Computed values

Formula; Space group; System; Functional; Remark; Result
AlN(0001) with 3 OH + 1 H2O per four top-layer Al atoms, one on each; -; etch step *Al + *OH + HF(g) + NH3(g) → *Al-F + H2O(g) + NH3(g) (HF turning OH into H2O, with NH3 as the proton's relay), 1.00 nm² cell; transition-state theory on HSE06-D3(BJ)//r2SCAN+rVV10; "not checked against measurements; a barrierless path may exist; a higher saddle may lie on the way; other bonds change too; the polar slab has an unscreened field; the products lie above the transition state; the saddle covers only a later part of the step; the surface is metastable, as it has a lower form"; "log10 of the rate constant of crossing the barrier in s⁻¹ (from the start of the path, 25 °C) 0.9; log10 of the rate constant of crossing the barrier in s⁻¹ (from the start of the path, 250 °C) 6.3; log10 of the rate constant of crossing the barrier in s⁻¹ (from the start of the path, 600 °C) 9.1"
Sc-substituted polar orthorhombic ZrO2 with Sc on 6.25% of cation sites, having compensating vacancies on 1.56% and uncompensated vacancies on 1.56% of its O sites; -; stress-free, one quasi-random Zr30Sc2O62 cell, single domain, axis 1 the long one and 3 along the polarization as counted from fluorite; HSE; not checked against measurements; "elastic constant C11 339 GPa; elastic constant C22 386 GPa; elastic constant C33 387 GPa; elastic constant C23 128 GPa; elastic constant C13 102 GPa; elastic constant C12 133 GPa"
cubic aluminum (Al); Fm-3m, No. 225; in compression along [110], other stresses relaxed; r²SCAN; past the first instability in r2SCAN; "distance between the Al-Al neighbours that the load stretches most (at 14% compressive strain) 2.926 Å; distance between the Al-Al neighbours that the load stretches most (at 16% compressive strain) 2.944 Å; distance between the Al-Al neighbours that the load stretches most (at 18% compressive strain) 2.957 Å; distance between the Al-Al neighbours that the load stretches most (at 20% compressive strain) 2.974 Å; distance between the Al-Al neighbours that the load stretches most (at 22% compressive strain) 3.010 Å; distance between the Al-Al neighbours that the load stretches most (at 24% compressive strain) 3.066 Å"
silicon (Si); -; Re interstitial (Re_i), net spin 1 μB at charge 0 and 2 μB at charge -1; HISS; "the spin is unsure; such values missed their lab check"; emission width at 0 K (hole capture at charge -1) 0.07 eV
gaseous MoCpCl2⁻; -; anion of: dichloro(cyclopentadienyl)molybdenum; ωB97M-V//ωB97X-D3(BJ); -; ground-state spin multiplicity 3
S substituting for one Rh atom in the first layer of the Rh(111) surface; -; S relaxes off the site; r2SCAN+rVV10 on rescaled rev-vdW-DF2 geometries; "the same calculation in rev-vdW-DF2 missed its lab check on pure metals; the slab may have a lower magnetic state"; "substitution energy (S taken from gaseous H2S minus H2, Rh returned to solid Rh) -0.77 eV; segregation energy (from the like site 4.3 Å deep, negative if this site is favored) -1.96 eV"
dissociative electron attachment to gas-phase MgCl(NH2) producing MgCl⁻ and NH2; -; -; PBE0-D3(BJ)//ωB97X-D3(BJ); not checked against measurements; thermochemical threshold energy at 0 K 1.83 eV
Re on free-standing 1L h-BN with a single-ring hexavacancy; -; where it lands, in a periodic sheet of 66 atoms; HSE06+rVV10 on r2SCAN+rVV10 geometries; -; "highest filled level relative to the vacuum (on the atom's side) -5.62 eV; lowest empty level relative to the vacuum (on the atom's side) -3.23 eV"
gas-phase reaction Zn(N(CH3)2)(C2H5) → ZnH(C2H5) + CH3NCH2; -; -; CCSD(T)//PBE0-D3(BJ); the same calculation in ωB97M-V missed its lab check on main-group barriers; activation enthalpy at 298 K (one step) 169.5 kJ/mol
C2H5 on hydroxylated α-Al2O3(0001) with 15.3 bridging OH per nm²; -; coverage 0.73 per nm², intact; r2SCAN+rVV10; -; "net Bader charge on the adsorbate 0.02 e; vacuum level shift on adsorption -0.05 eV; magnitude of the adsorbate's Hirshfeld spin moment 0.94 μB"
SiBrCH3(ads) → CH3(ads) + SiBr(ads) on TiSi(210) (Si termination, cell axes b < c < a); -; -; rev-vdW-DF2; not checked against measurements; reaction energy (each species adsorbed separately) 0.64 eV
polar tetragonal (P4mm) PbTiO3(001) slab between the (001) faces of two short-circuited platinum electrodes; -; 17 cation planes thick, ending in TiO2, fcc Pt strained to fit the film, abrupt single-domain model, with Zr in place of all the outermost cations at its top interface, polarized toward the top interface, planes counted from the interface that the polarization points away from; r2SCAN+rVV10; not checked against measurements; "density of states at the Fermi level in cation plane 13 7.1e-05 per eV per cation; density of states at the Fermi level in cation plane 14 0.00035 per eV per cation; density of states at the Fermi level in cation plane 15 0.0036 per eV per cation; density of states at the Fermi level in cation plane 16 0.010 per eV per cation; density of states at the Fermi level in cation plane 17 0.056 per eV per cation"
a-Si2N2O (NH2: 1.7 nm⁻², OH: 3.4 nm⁻², NH: 3.4 nm⁻²); -; reaction O-H* + B2H6 → O-BH2* + BH3* + H2 (with further changes of bonds), 1.18 nm² cell; rev-vdW-DF2//r2SCAN+rVV10; "not checked against measurements; its edge-sharing tetrahedra may be unusually reactive; one patch of a glass that a learned potential made; other bonds change too; the slab has a lower form"; reaction energy (from the separated reactants to the separated products) -0.42 eV
charge-compensated Sr-doped tetragonal ZrO2 (P42/nmc) with Sr on 3.12% of cation sites and vacancies on 1.56% of O sites; -; clamped to the polar phase's (001) plane at 0% biaxial strain, in its own lowest orientation, one quasi-random Zr31SrO63 cell; GGA-PBEsol; "not checked against measurements; the tetragonal cell has distorted in this method"; "shortest edge of the pseudocubic cell 5.056 Å; middle edge of the pseudocubic cell 5.105 Å; longest edge of the pseudocubic cell 5.267 Å"
CH adsorbed on Al/Sc-terminated Al3Sc(111) precovered with 13.8 N per nm²; -; 1.16 nm² cell; rev-vdW-DF2; "the surface itself rearranges; the layer rearranges into a higher form than its reference, and a lower one may exist; an adsorbed state may be short-lived; the layer has a lower arrangement that the search missed; the layer is metastable"; "shortest bond from adsorbate C to surface Al 1.92 Å; shortest bond from adsorbate C to surface Sc 2.25 Å; C-H bond length within the adsorbate 1.10 Å"
the gas-phase ligand exchange RuOF4 + AlH3 → RuH(O)F3 + AlH2F; -; -; ωB97X-D3(BJ); a species has a lower, rearranged form; "Ru-H distance (new bond in the first product) 1.56 Å; Ru-H Mayer bond order (new bond in the first product) 0.89; Hirshfeld charge on the Ru in the first product 0.88 e"